DFT results

Formula; System; Theory; Remark; BE(Cl 2p3/2) relative to E_vac of the surface prior to adsorption (single-line experimental calibration) [eV]
HfO2 (amorphous, 6.7 surface OH per nm²); "Cl atom (bonded to Si; one of 3 alike) of intact adsorbed Si2Cl6, at a coverage of 0.84/nm²"; HSE06 ΔSCF on r2SCAN+rVV10 geometries; "its lab check passed, but had no case like this; one small patch, and a learned potential made the glass; at best metastable, as a reacted form is lower"; 203.89
bare monoclinic ZrO2(-111); "Cl atom (bonded to Mo, and to Zr of the surface; Cl-Mo 2.70 Å, Cl-surface Zr 2.56 Å) of intact adsorbed MoOCl4, coverage 0.75 per nm²"; r2SCAN ΔSCF on r2SCAN+rVV10 geometries; "its lab check passed, but had no case like this; partly dissociated, with a bond stretched by over 18%"; 203.23